FePd4Cu (Cmmm, No. 65); r2SCAN + spin-orbit coupling; magnetocrystalline anisotropy K: 0.19 MJ/m³
MnScInF6 (P312, No. 149); r2SCAN + spin-orbit coupling; magnetocrystalline anisotropy K: -0.0025 MJ/m³; magneto-crystalline anisotropy energy E_MCA: -0.0025 meV per magnetic atom
V2Rh3Cu (Cmmm); r2SCAN + spin-orbit coupling; magnetocrystalline anisotropy K: 0.0018 MJ/m³; magneto-crystalline anisotropy energy E_MCA: 0.0004 meV per magnetic atom
V3Ru2Pt3 (Immm, No. 71); r2SCAN + spin-orbit coupling; magnetocrystalline anisotropy K: 0.50 MJ/m³; magneto-crystalline anisotropy energy E_MCA: 0.35 meV per magnetic atom
V2Cr3Si3 (Ibam); r2SCAN + spin-orbit coupling; magnetocrystalline anisotropy K: 0.12 MJ/m³; magneto-crystalline anisotropy energy E_MCA: 0.016 meV per magnetic atom
Ta6FeGa2 (P-62m, No. 189); r2SCAN + spin-orbit coupling; magnetocrystalline anisotropy K: -0.093 MJ/m³; magneto-crystalline anisotropy energy E_MCA: -0.086 meV per magnetic atom
V2MoAl (P4/mmm); r2SCAN + spin-orbit coupling; magnetocrystalline anisotropy K: 0.20 MJ/m³; magneto-crystalline anisotropy energy E_MCA: 0.036 meV per magnetic atom
VMnCoAl (P4mm); r2SCAN + spin-orbit coupling; magnetocrystalline anisotropy K: -0.019 MJ/m³; magneto-crystalline anisotropy energy E_MCA: -0.0027 meV per magnetic atom
Hf3VP4 (P3m1, No. 156); r2SCAN + spin-orbit coupling; magnetocrystalline anisotropy K: 0.0067 MJ/m³; magneto-crystalline anisotropy energy E_MCA: 0.0058 meV per magnetic atom
SrCoNiSi2 (I-4m2); r2SCAN + spin-orbit coupling; magnetocrystalline anisotropy K: -0.12 MJ/m³; magneto-crystalline anisotropy energy E_MCA: -0.065 meV per magnetic atom
La3Ni2Pt7 (R-3m); r2SCAN + spin-orbit coupling; magnetocrystalline anisotropy K: -0.097 MJ/m³; magneto-crystalline anisotropy energy E_MCA: -0.067 meV per magnetic atom
Y2CoC (Immm); r2SCAN + spin-orbit coupling; magnetocrystalline anisotropy K: 0.17 MJ/m³; magneto-crystalline anisotropy energy E_MCA: 0.086 meV per magnetic atom
V2MnRh9 (P4/mmm, No. 123); r2SCAN + spin-orbit coupling; magnetocrystalline anisotropy K: -0.13 MJ/m³; magneto-crystalline anisotropy energy E_MCA: -0.14 meV per magnetic atom
V4Mo3Mn (P4/mmm); r2SCAN + spin-orbit coupling; magnetocrystalline anisotropy K: -0.29 MJ/m³; magneto-crystalline anisotropy energy E_MCA: -0.067 meV per magnetic atom
Fe3Pt (Cmcm, No. 63); r2SCAN + spin-orbit coupling; magnetocrystalline anisotropy K: 1.00 MJ/m³; magneto-crystalline anisotropy energy E_MCA: 0.11 meV per magnetic atom; magnetocrystalline anisotropy field μ₀H_A: 1.2 T; hardness parameter κ: 0.55; theoretical maximum energy product: 841 kJ/m³
V2MnRh3 (Cmmm, No. 65); r2SCAN + spin-orbit coupling; magnetocrystalline anisotropy K: 0.54 MJ/m³; magneto-crystalline anisotropy energy E_MCA: 0.092 meV per magnetic atom